First-principles data

At the GW (G₀W₀@PBE) level, zinc-blende AlP [F-43m, #216] shows a theoretical minimum direct band gap of 4.197 eV. Experiment gives AlP (F-43m) a smallest direct gap of 3.62 eV (zincblende, 300 K, excitonic gap, photoluminescence). According to PBEsol, BaAl2HfO6 [P4/mmm, #123] has a theoretical minimum direct band gap of 2.506 eV.